Computed values

When Zn$_{0.67}$Mg$_{0.33}$O (wurtzite), Ga content 4.17% of cation sites, compensating cation vacancies 2.08% of cation sites (stress-free, Zn$_{29}$Mg$_{16}$Ga$_{2}$O$_{48}$ SQS supercell, one configuration) is calculated with LDA (remark: not checked against measurements), the static permittivity perpendicular to c (at fixed strain) is 7.63 and the static permittivity along c (at fixed strain) is 8.86.
When a Zn atom (bonded to 4 O; 3.92 Å from the defect) at an O vacancy holding one H (charge -1; as H on metal; the missing O was bonded to 1 Ga and 3 Zn; nearest metals Zn at 1.7 Å, Zn at 1.9 Å, Ga at 2.2 Å, Zn at 2.6 Å and Ga at 3.2 Å) in amorphous gallium zinc oxide with an atomic Ga:Zn ratio of 1:1 is calculated with HSE06 on r2SCAN geometries (remark: such values missed their lab check; a learned potential made the glass; metals trap two of the electrons), the quadrupole coupling C_Q of ⁶⁷Zn is 29.4 MHz.
We ran RPBE//r2SCAN+rVV10 on the etch step (*N)3Si(NH2) + HF(g) → (*N)3SiF + NH3(g) (HF replacing NH2, with a neighbouring group of the surface as the proton's relay) on amorphous Si$_{3}$N$_{4}$ surface terminated with 4.3 NH$_{2}$ and 4.3 NH per nm² (reaction site: Si, initial bonds to N: 1.72, 1.75, 1.77 and 1.77 Å, bond broken: 1.72 Å, cell area: 1.16 nm²) (remark: not checked against measurements; its edge-sharing tetrahedra may be unusually reactive; one patch of a glass that a learned potential made; one site of one small amorphous model; the surface is metastable, as it has a lower form) and found that its reaction energy (from the separated reactants to the separated products) is -1.18 eV, its reaction energy (from the separated reactants to the adsorbed products, before desorption) is -1.16 eV and its desorption energy of the gaseous product is -0.02 eV.
We ran RPBE at r2SCAN's lattice on Si on As's site next to a vacancy of Ga in zinc-blende GaAs (F-43m) (charge -2, C3v symmetry, local vibrational mode: the only one, 2-fold degenerate) and found that its harmonic wavenumber (64-site cell, one k-point) is 346 cm-1.
We ran HSE06 on wurtzite GaN co-doped with Sr (8.33% of cation sites) and Zr (8.33% of cation sites) (fully relaxed, single Ga$_{40}$Sr$_{4}$Zr$_{4}$N$_{48}$ SQS, single domain) (remark: not checked against measurements) and found that its piezoelectric constant e33 is 0.90 C/m², its piezoelectric constant e31 is -0.40 C/m², its piezoelectric constant e15 is -0.31 C/m² and its piezoelectric constant e31,f of a clamped film is -0.72 C/m².
When an O atom (bonded to 2 Si at 1.61 to 1.62 Å with an angle of 122°; 3.4 Å from the defect's centre; 1.7 Å into the amorphous SiO2 from the interface) at interstitial H (charge -1; 3.8 Å into the amorphous SiO2 from the interface) in a stack of amorphous Al2O3 on amorphous SiO2 is calculated with HSE06 ΔSCF (remark: atoms' shifts narrowly missed their lab check; one small model of the interface; atoms move off their sites; includes this model's interface dipole; not converged with the cell's size), the core-level O 1s binding-energy shift (relative to the mean line inside the amorphous Al2O3 without the defect) is -0.46 eV.
We ran r2SCAN+rVV10 on the band of the bend of CH bonded to two C and Ru (mixed with the bend of NH bonded to C and Ru; the 3rd highest in wavenumber of 7 such; one mode per cell) at the reacting site after the step aniline → NHPh* + H* (aniline dissociates at a bond to H) on pristine Ru(0001) (1.0 nm² surface cell) (remark: not checked against measurements; the product may have lower forms) and found that its infrared intensity (per cell, field normal to the surface) is 0.0 km/mol.
When an O atom (neighbours Zn at 2.16 Å (which has 5 O), In at 2.27 Å (6 O), In at 2.28 Å (5 O), In at 2.28 Å (5 O), In at 2.34 Å (5 O); 2.38 Å from the defect) at an O vacancy holding one H (charge +1; as H on metal; the missing O was bonded to 3 In; nearest metals In at 2.0 Å, In at 2.3 Å, In at 2.4 Å, In at 3.1 Å and In at 3.2 Å) in amorphous indium zinc oxide with an atomic In:Zn ratio of 2:1 is calculated with HSE06 ΔSCF on r2SCAN geometries (remark: not checked against measurements; a learned potential made the glass; the structure isn't a minimum in HSE06; without the cell's charged background, about 0.2 eV higher per unit of positive charge), the core-level O 1s binding-energy shift (relative to its element's mean in the defect-free film) is 0.38 eV.